DFT results

4H-SiC, Si antisite on the C site complexed with Sc incorporated on the Si sublattice, 4H polytype, charge 0, spin 1/2, on the quasi-cubic site of C and the quasi-cubic site of Si, about C3v symmetry, nucleus: C with 4 Si at 1.96 to 1.99 Å and 1 Sc at 2.28 Å, 4.81 Å from the atom with the most spin by PBEsol on HSE06 geometries -> carbon-13 contact hyperfine coupling -0.46 MHz, ¹³C anisotropic hyperfine parameter b (A∥ = a + 2b) 1.79 MHz, net spin within the atom's Voronoi cell 0.014 electrons